Simulation summary

Task: estimate the transition-state theory on HSE06-D3(BJ)//r2SCAN+rVV10 result for the etch step (*O)2SiF2 + CH3F(g) → (*O)SiF3 + *OCH3 (CH3F breaking the Si-O back bond; once the site has reacted with 1 HF) on α-cristobalite SiO₂(101) with a surface F concentration of 4.9 × 10¹⁴ atoms/cm² (1.63 nm² supercell) (remark: r2SCAN+rVV10 missed its lab check on barriers).
Answer: log10 of the rate of passage through the TS in s⁻¹ per free site from the gas-phase reactant at 1 Torr and 25 °C -42.4, log10 of the rate of passage through the TS in s⁻¹ per free site from the gas-phase reactant at 1 Torr and 250 °C -23.4, log10 of the rate of passage through the TS in s⁻¹ per free site from the gas-phase reactant at 1 Torr and 600 °C -13.1, log10 of the rate constant in s⁻¹ for passage from the adsorbed state through the TS at 25 °C -36.1 and log10 of the rate constant in s⁻¹ for passage from the adsorbed state through the TS at 250 °C -16.0

Q: What does r2SCAN+rVV10 give for PCl3 adsorbed on bare Si0.5Ge0.5(100), with buckled dimers (p(2×2)) (1.22 nm² cell) (remark: one random arrangement of the alloy)?
A: The minimum P(molecule)–Si(surface) distance is 2.28 angstrom.

Task: estimate the r2SCAN result for the Si adatom on Pt₂Si(110) (I4/mmm phase, Si-terminated) (ideal bulk truncation, energetically most favorable termination) (remark: this method missed its lab check on pure metals' adatoms).
Answer: migration energy barrier in the [1̄10] direction 0.12 eV, ΔE_f + ΔE_m for diffusive transport along [1̄10], stoichiometric crystal at 300 °C 1.84 eV, hopping barrier across [1̄10] 0.25 eV and Q_⊥ (E_f + E_m) for diffusion perpendicular to [1̄10], stoichiometric crystal at 300 °C 1.96 eV

Q: What does PBE0-D3(BJ)//ωB97X-D3(BJ) give for e + MnI(CO)₃ → CO + MnI(CO)₂+ + 2e (dissociative ionization, gas phase) (remark: not checked against measurements; a ground state's spin is unsure)?
A: The thermochemical threshold E_th(0 K) is 7.86 eV.